{"formula": "CsF6O6Sc3Se2", "sg": "P-3m1", "xc": "DFT-HSE06", "calculated direct gap E_g^dir [eV]": 6.12, "calculated electronic band gap E_g with SOC included [eV]": 6.05}
{"formula": "CsLiNpSe3", "sg": "Cmcm", "xc": "DFT-HSE06", "calculated direct gap E_g^dir [eV]": 2.00}
{"formula": "C24H30F8N2O6", "sg": "P-1", "xc": "DFT-HSE06", "calculated direct gap E_g^dir [eV]": 5.12, "calculated electronic band gap E_g with SOC included [eV]": 5.10}
{"formula": "C3H9IN6O", "sg": "P-1", "xc": "DFT-HSE06", "calculated direct gap E_g^dir [eV]": 4.68, "calculated electronic band gap E_g with SOC included [eV]": 4.43, "calculated minimum direct band gap with spin-orbit coupling [eV]": 4.47}
{"formula": "CaCd2K2O4", "sg": "C2/m", "xc": "DFT-HSE06", "calculated direct gap E_g^dir [eV]": 2.66, "calculated electronic band gap E_g with SOC included [eV]": 2.59}
{"formula": "C9H5AsS2", "sg": "P2_1/c", "xc": "DFT-HSE06", "calculated direct gap E_g^dir [eV]": 2.31, "calculated electronic band gap E_g with SOC included [eV]": 2.26}
{"formula": "Ba2O6RuTm", "sg": "Fm-3m", "xc": "DFT-HSE06", "remark": "4f levels left out", "calculated direct gap E_g^dir [eV]": 2.34}
{"formula": "Cs2CaSnCl6", "sg": "Fm-3m", "xc": "DFT-HSE06", "calculated direct gap E_g^dir [eV]": 4.46, "calculated electronic band gap E_g with SOC included [eV]": 4.36, "calculated minimum direct band gap with spin-orbit coupling [eV]": 4.36}
{"formula": "Po2PtRb2", "sg": "Immm", "xc": "r2SCAN+rVV10", "calculated direct gap E_g^dir [eV]": 1.30, "calculated electronic band gap E_g with SOC included [eV]": 0.24}
{"formula": "C9H8N2O6", "sg": "P-1", "xc": "DFT-HSE06", "calculated direct gap E_g^dir [eV]": 3.08, "calculated electronic band gap E_g with SOC included [eV]": 2.99}
{"formula": "LaCoH4", "sg": "Cmcm", "xc": "DFT-HSE06", "calculated direct gap E_g^dir [eV]": 1.67}
{"formula": "C8H12Cl3N5Os", "sg": "C2/c", "xc": "DFT-HSE06", "calculated direct gap E_g^dir [eV]": 3.32, "calculated electronic band gap E_g with SOC included [eV]": 3.26, "calculated minimum direct band gap with spin-orbit coupling [eV]": 3.26}
{"formula": "C5H6N4O", "sg": "P2_1/c", "xc": "DFT-HSE06", "calculated direct gap E_g^dir [eV]": 3.58, "calculated electronic band gap E_g with SOC included [eV]": 3.51}
{"formula": "C23H28N2O5", "sg": "C2", "xc": "r2SCAN+rVV10", "calculated direct gap E_g^dir [eV]": 4.09}
{"formula": "Ca2O9SrTe3", "sg": "P2_1", "xc": "DFT-HSE06", "calculated direct gap E_g^dir [eV]": 4.61, "calculated electronic band gap E_g with SOC included [eV]": 4.61, "calculated minimum direct band gap with spin-orbit coupling [eV]": 4.61}
{"formula": "Y2H2IBr3", "sg": "P3m1", "xc": "DFT-HSE06", "calculated direct gap E_g^dir [eV]": 4.11, "calculated electronic band gap E_g with SOC included [eV]": 3.72, "calculated minimum direct band gap with spin-orbit coupling [eV]": 3.76}